Simulation summary

the gas-phase reaction Ni(acac)2 → Ni(acac) + acac, acac: acetylacetonate; a collision-limit estimate on PBE0-D3(BJ) with Lindemann falloff (remark: not checked against measurements; a ground state's spin is unsure); decadic logarithm of the maximum rate coefficient in s⁻¹ at 300 °C in 100 Pa of N2: -11.0